DFT results

1. α-cristobalite SiO2(101) with 4.9 single silanols per nm², band of the bend of CH bonded to two C and Hf (mixed with the C-C stretch of CH bonded to two C and Hf; the 3rd highest in wavenumber of 5 such; 2 modes per cell) at the reacting site before the step O-Hf(C5H5)(OH)2* + H2O → O-Hf(OH)3* + CpH (earlier: HfCp(NMe2)3 binds at O-H and loses NMe2 as HNMe2, then H2O replaces the grafted group's NMe2 with OH, releasing HNMe2 (twice)), 1.6 nm² cell: PBEsol (remark: not checked against measurements; rough, from few k-points) in-plane infrared intensity Ix + Iy per cell 28 km/mol